Calculated properties

- rhombohedral ZnNa$_{4}$As$_{2}$ [R$\bar{3}$m], ε$_{biax}$ = -2.4% in the (0001) plane: HSE strain perpendicular to the (0001) plane 0.745 %